Simulation summary

* BaIrCu (C2/m), (100) surface, 21.2 Å film: rVV10 (remark: doubtful: it includes the strain energy of another functional's geometry) surface energy 0.70 J/m2
* MgTi2C (R-3m), (11-20) surface, thickness t = 6.1 Å: HSE06 (remark: doubtful: it includes the strain energy of another functional's geometry) surface energy 2.28 J/m2
* In4GeS3 (Pmmn), (100) surface, 8.3 Å film: r²SCAN surface energy 0.37 J/m2
* Pt2NiZn (I4/mmm), (1 0 0) surface, thickness t = 5.8 Å: HSE06 (remark: doubtful: it includes the strain energy of another functional's geometry) surface energy 1.87 J/m2
* CrCo2 (Cmcm), (0 0 1) surface, thickness t = 5.9 Å: PET-OMat-S (machine-learned potential) surface energy 2.74 J/m2
* Ba2CuN2 (I4/mmm), (100) surface, 8.0 Å film: HSE12s (remark: doubtful: it includes the strain energy of another functional's geometry) surface energy 0.67 J/m2
* Fe2Co3Pd3 (P3m1), (11-20) surface, 6.6 Å film: r²SCAN surface energy 1.97 J/m2
* Pd5Au4Ag2 (P-1), (1 0 0) surface, thickness t = 9.5 Å: LDA (remark: doubtful: it includes the strain energy of another functional's geometry) surface energy 2.12 J/m2
* FeBiO4 (I4_1md), (1 1 0) surface, thickness t = 4.8 Å: PBEsol surface energy 0.41 J/m2
* BaSrCrO4 (P21/m), (010) surface, 8.7 Å film: HSE06 surface energy 0.51 J/m2
* Ca2Zn3Ge (Pmc21), (110) surface, 11.4 Å film: PBEsol surface energy 1.19 J/m2
* Mn5Ga6 (Immm), (0 0 1) surface, thickness t = 11.8 Å: MACE-MPA-0 (machine-learned potential) surface energy 1.16 J/m2
* FePt2Ga (I4/mmm), (1 0 0) surface, thickness t = 7.8 Å: r²SCAN surface energy 1.80 J/m2
* RaWF6 (R-3m), (11-20) surface, thickness t = 7.6 Å: N12 (remark: doubtful: it includes the strain energy of another functional's geometry) surface energy 0.17 J/m2
* Ta3Al2C (P4132), (001) surface, 7.0 Å film: LDA (remark: doubtful: it includes the strain energy of another functional's geometry) surface energy 3.32 J/m2
* Au5Ag (P-62m), (10-10) surface, 17.2 Å film: r²SCAN surface energy 1.07 J/m2
* CsRbBi2S4 (C2), (1 0 0) surface, thickness t = 15.7 Å: HSE06 (remark: doubtful: it includes the strain energy of another functional's geometry) surface energy 0.19 J/m2
* TaZn3 (P6_3/mmc), (0001) surface, thickness t = 11.1 Å: HSE06 (remark: doubtful: it includes the strain energy of another functional's geometry) surface energy 1.84 J/m2
* W5RuIr4 (P4/mmm), (1 1 0) surface, thickness t = 7.8 Å: r2SCAN+D3(BJ)-ATM+SOC (remark: doubtful: it includes the strain energy of another functional's geometry) surface energy 3.91 J/m2
* Ca4Ag2Ga (R-3m), (0001) surface, thickness t = 8.3 Å: r²SCAN surface energy 0.48 J/m2
* CrIrAl2 (Fm-3m), (1 1 0) surface, thickness t = 4.2 Å: LDA (remark: doubtful: it includes the strain energy of another functional's geometry) surface energy 2.36 J/m2
* Ti8Al (I4/mmm), (001) surface, 7.9 Å film: vdW-DF3-opt2 (remark: doubtful: it includes the strain energy of another functional's geometry) surface energy 1.97 J/m2
* Co3Zn (P4/mmm), (1 1 0) surface, thickness t = 8.9 Å: r²SCAN surface energy 2.05 J/m2
* In4AlN5 (Cm), (010) surface, 3.4 Å film: HSE06 surface energy 1.25 J/m2
* Al3BNP3 (Cm), (0 1 0) surface, thickness t = 5.2 Å: PBEsol surface energy 0.86 J/m2
* ZrTaAg (P4/nmm), (1 0 0) surface, thickness t = 8.5 Å: r²SCAN surface energy 1.96 J/m2
* fluorite-type PtSn2, (1 1 0) surface, thickness t = 9.1 Å: LDA (remark: doubtful: it includes the strain energy of another functional's geometry) surface energy 0.82 J/m2
* RbZnP (P6_3/mmc), (11-20) surface, thickness t = 10.1 Å: r2SCAN+D4 surface energy 0.53 J/m2
* Ta10W (C2/m), (0 0 1) surface, thickness t = 12.3 Å: HSE03 (remark: doubtful: it includes the strain energy of another functional's geometry) surface energy 2.98 J/m2
* CaYRhGa (Amm2), (010) surface, 8.1 Å film: HSE12s (remark: doubtful: it includes the strain energy of another functional's geometry) surface energy 0.88 J/m2
* Ta2Nb (I4/mmm), (1 0 0) surface, thickness t = 9.8 Å: HISS+SOC (remark: doubtful: it includes the strain energy of another functional's geometry) surface energy 2.63 J/m2
* LaPt2Ge (Cmcm), (0 0 1) surface, thickness t = 12.5 Å: PBEsol surface energy 1.18 J/m2